Within AM05, rock-salt gallium monoarsenide (remark: doubtful: it includes the strain energy of another functional's geometry) is found to have an energy relative to the zinc blende structure of 289.3 meV/atom.
Within LDA (VWN), rock-salt indium monoarsenide [Fm-3m] (remark: doubtful: it includes the strain energy of another functional's geometry) is found to have an energy relative to the zinc blende structure of 127.8 meV/atom.
6H-SiC [P63mc] (started as P63mc (form 2)) was studied in revPBE (remark: doubtful: it includes the strain energy of another functional's geometry), where its energy relative to the zinc blende structure equals -0.51 meV/atom.
Within GFN1-xTB (tight binding), GaN (gallium mononitride) [P6$_3$/mmc] is found to have an energy relative to the zinc blende structure of 441.1 meV/atom.
cinnabar-type HgSe [P3221] was studied in LDA (remark: doubtful: it includes the strain energy of another functional's geometry), where its energy relative to the zinc blende structure equals 12.28 meV/atom.
ZnS [P63/mmc] was studied in PBE, where its energy relative to the zinc blende structure equals 338.4 meV/atom.
wurtzite zinc monoselenide [P6$_3$mc] was studied in PET-OMAD-S+D3(BJ) (machine-learned potential), where its energy relative to the zinc blende structure equals 3.63 meV/atom.
Within PBE, BP (boron monophosphide) [P-6m2] (remark: doubtful: it includes the strain energy of another functional's geometry) is found to have an energy relative to the zinc blende structure of 1299 meV/atom.
B1 cadmium monosulfide (started as rocksalt) was studied in r2SCAN (remark: doubtful: it includes the strain energy of another functional's geometry), where its energy relative to the zinc blende structure equals 84.44 meV/atom.
Within LDA, GaP (gallium monophosphide) [P-6m2] (remark: doubtful: it includes the strain energy of another functional's geometry) is found to have an energy relative to the zinc blende structure of 491.6 meV/atom.
Within WC, wurtzite AlAs [P63mc] (remark: doubtful: it includes the strain energy of another functional's geometry) is found to have an energy relative to the zinc blende structure of 5.09 meV/atom.
Within PET-OMAD-S (machine-learned potential), AlSb (aluminium antimonide) [Immm] is found to have an energy relative to the zinc blende structure of 168.1 meV/atom.